DFT results

hybrid DFT (HSE06) gives BaAlGeF (P4/nmm) a theoretical band gap of 0.00 eV.
GAM predicts that LaCuHfS<sub>4</sub> (Imma) has a hole mass (harmonic mean over directions) of 0.691 m_e.
DFT-PBEsol gives Lu<sub>2</sub>InF<sub>7</sub> (Cmmm) an energy of formation of -3.54 eV per atom.
MACE-MPA-0+D3(BJ) (machine-learned potential) gives MgZrIrIn (F-43m) a volume of 17.6 Å³ per atom.